At the HSEsol level, the (110) face of Ge2Pt (Pnnm, No. 58) (16.9 Å thick film) (remark: doubtful: it includes the strain energy of another functional's geometry) shows a surface energy of 1.0 J/m2.
At the DFT-r2SCAN level, the (001) surface of GeSiO4 (P21/c) (4.7 Å film) shows a surface energy of 1.1 J/m2.
According to DFT-HSE06, the (110) face of Cs2F6IrK (Fm-3m, No. 225) (12.8 Å thick film) has a surface energy of 0.3 J/m2.
At the SevenNet-l3i5 (machine-learned potential) level, the (110) face of BeCd2O3 (Cmc21, No. 36) (10.0 Å thick film) shows a surface energy of 1.6 J/m2.
According to DFT-r2SCAN, the (100) surface of SrPt2ZnGe (I-4m2) (8.7 Å film) has a surface energy of 1.0 J/m2.
According to DFT-HSE06, the (110) face of Ba2Ir3O8 (C2/m, No. 12) (5.6 Å thick film) (remark: doubtful: it includes the strain energy of another functional's geometry) has a surface energy of 0.7 J/m2.
At the DFT-r2SCAN level, the (010) face of GeSc3Te2 (Fddd, No. 70) (8.5 Å thick film) shows a surface energy of 0.6 J/m2.
According to DFT-HSE06, the (100) surface of FePt4Ni3 (I4/mmm) (3.8 Å film) (remark: doubtful: it includes the strain energy of another functional's geometry) has a surface energy of 2.1 J/m2.